First-principles data

Hf3ZrN4 [Pmm2] was studied in r2SCAN+rVV10, where its energy of formation equals -2.05 eV per atom.
Within PET-OMat-S (machine-learned potential), hexagonal Ta3Ti2CN4 [P-6m2] is found to have an energy of formation of -1.08 eV per atom.
Within r2SCAN-L, ZnNbPt2 [P4/mmm] is found to have an energy of formation of -0.64 eV per atom.
Within MS2, tetragonal AgH4MoNSe4 [I-4] (remark: doubtful: it includes the strain energy of another functional's geometry) is found to have an energy of formation of -0.27 eV per atom.
Within hybrid DFT (HSE06), Ti3Ir2Ga3 [P-62m] (remark: doubtful: it includes the strain energy of another functional's geometry) is found to have an energy of formation of -0.79 eV per atom.
Within MS2, trigonal Sr3OSe2 [P-3m1] (remark: doubtful: it includes the strain energy of another functional's geometry) is found to have an energy of formation of -2.24 eV per atom.
Pb2Zn3STe4 [R3m] was studied in PET-OMAD-S+D3(BJ) (machine-learned potential), where its energy of formation equals -0.22 eV per atom.
Within PET-MAD-S 1.6 (machine-learned potential), antiperovskite Lu3AlC [Pm-3m] is found to have an energy of formation of -0.59 eV per atom.
Within revTPSS, tetragonal LiAlSiO4 [I-4] is found to have an energy of formation of -2.79 eV per atom. Experimentally, LiAlSiO4 (eucryptite) has a formation enthalpy of -507.1 kcal/mol, or -3.141 eV/atom (298 K).
rhombohedral Na2ScO6Br [R-3] was studied in hybrid DFT (HSE06), where its energy of formation equals -1.19 eV per atom.
rhombohedral Ba2SrIn4O9 [R32] was studied in SevenNet-l3i5 (machine-learned potential), where its energy of formation equals -1.95 eV per atom.
Within PET-OMAD-S (machine-learned potential), trigonal Ta4V2C3 [P3m1] is found to have an energy of formation of -0.58 eV per atom.
Within LAK, GaAl2BAs4 [Amm2] (remark: doubtful: it includes the strain energy of another functional's geometry) is found to have an energy of formation of -0.27 eV per atom.
Within DFT (r2SCAN), trigonal GaIn2As2Sb [P3m1] is found to have an energy of formation of -0.28 eV per atom.
orthorhombic AuSi2P3 [Imm2] was studied in DFT (PBEsol), where its energy of formation equals -0.16 eV per atom.
Within DFT (PBEsol), rhombohedral KLi2Ag2NBr2 [R-3m] is found to have an energy of formation of -0.50 eV per atom.